Computed values

(101) surface of α-cristobalite SiO₂ with a single-silanol density of 4.9 nm⁻², O atom (in C10H10O3Y; bonded to O and C; one of 2 alike) of the adsorbed product of the step O-Y(C5H5)2* + O3 → O-Y(C5H5)(C5H5O3)* (earlier: YCp3 binds at O-H and loses Cp as CpH), 0.61 nm⁻² coverage
functional: r2SCAN ΔSCF on r2SCAN+rVV10 geometries
remark: its lab check passed, but had no case like this; the product may have lower forms; less sure, as electrons probably drifted into a level that the hole pulls down
E_B(O 1s) (adsorbate-free surface E_vac = 0, calibrated to one experimental line): 538.80 eV
O 1s BE shift from the substrate signal: 0.83 eV
final-state (screening) contribution to the O 1s binding energy shift from the substrate line: -0.63 eV

clean hexagonal La₂O₃(0001), surface O atom (bonded to 3 La, and to Si of the adsorbate; 0.5 Å above the adsorbate-free surface's top heavy atom) beside reacted SiH2I2 (split into H2ISi (on La and O) and I (on La)), 0.83 nm⁻² coverage
functional: PBEsol ΔSCF on r2SCAN+rVV10 geometries
remark: its lab check passed, but had no case like this; other products may be lower; a little less sure, as it converged slowly
E_B(O 1s) (adsorbate-free surface E_vac = 0, calibrated to one experimental line): 535.66 eV